Simulation summary

| Compound | Space group | Case | Theory | ΔE vs. the undeformed cell [meV atom⁻¹] | σ (uniaxial, tension positive) [GPa] |
|---|---|---|---|---|---|
| AlBP₂ | P3m1 | +1% uniaxial deformation along [11-20] | PBEsol | 0.876 | 1.787 |